{"compound": "ordinary Al–O bond in the vicinity of the interface of amorphous Al2O3 on amorphous InGaZn4O7", "system": "1.3 Å into the amorphous Al2O3 from interface 2, total charge 0, reaction: among the atoms of Al-O + HF, a step that breaks Ga-O, In-O, Zn-F, Zn-O, O-Al, O-H, Al-O and Al-O and forms In-O, Zn-O, O-Al, O-H, O-Al, Al-O, Al-F and Al-F", "method": "r²SCAN", "remark": "one path at one site in one model; a more direct path may be much lower; more than one step, with one saddle converged; not checked against measurements", "ETS − E(site⁰) − E(HF, gas) [eV]": 1.61}
{"compound": "an O vacancy near the interface of HfO2/SiO2 on Si(001)", "system": "2.6 Å into the amorphous SiO2 from interface 1, the upper (001) face of Si against SiO2, total charge 0, reaction: among the atoms of Si-Si + HF, a step that breaks F-H and forms Hf-O, O-Hf, Si-H and Si-F", "method": "RPBE", "remark": "one path at one site in one model; a more direct path may be much lower; not checked against measurements", "ETS − E(site⁰) − E(HF, gas) [eV]": 1.59}